First-principles data

With LDA, we obtain for a (001) slab of Ge6Si [C2/m] (H-terminated 9.2 Å slab) an electron affinity χ of 3.42 eV. With r²SCAN+D3(BJ), we obtain for a (11-20) slab of ordered Hg0.8Zn0.2S [R3m] (d_slab = 4.2 Å) an electron affinity χ of 4.27 eV. Calculations on a (0001) slab of lonsdaleite (C) [P63/mmc] (H-terminated 8.3 Å slab) with HSE06@PBE yield an electron affinity χ of 0.66 eV. With MS2, we obtain for a sheet of HfSSe [P3m1] (2 layers) (remark: doubtful) an electron affinity χ of 5.08 eV. With SCAN, we obtain for the (11-20) surface of GaAl4P5 [R3m] (3.9 Å film) an electron affinity χ of 3.73 eV. Calculations on a sheet of W3MoS6Se2 [Cm] (1 layer) with LDA (remark: doubtful) yield an electron affinity χ of 4.32 eV. Calculations on a (010) slab of Al2GaP3 [Imm2] (d_slab = 5.8 Å) with PBEsol yield an electron affinity χ of 5.07 eV. With PBEsol, we obtain for a (10-10) slab of cinnabar-type CdTe (d_slab = 17.0 Å) an electron affinity χ of 4.17 eV. When CdTe (cubic, F-43m) is measured, the electron affinity is 4.28 eV. With PBEsol, we obtain for a (010) slab of AlGa5P6 [Cm] (d_slab = 11.5 Å) an electron affinity χ of 4.40 eV. Calculations on a (101) slab of ordered Sr0.5Ba0.5H2 [P4/mmm] (d_slab = 14.1 Å) with PBEsol yield an electron affinity χ of 2.94 eV. Calculations on a sheet of CdCl2 [R-3m] (2 monolayers) with r²SCAN+D3(BJ) yield an electron affinity χ of 3.90 eV. With PBE0@PBE, we obtain for a (110) slab of ordered Sn0.25Si0.75 [C2/m] (H-terminated 7.7 Å slab) an electron affinity χ of 2.76 eV.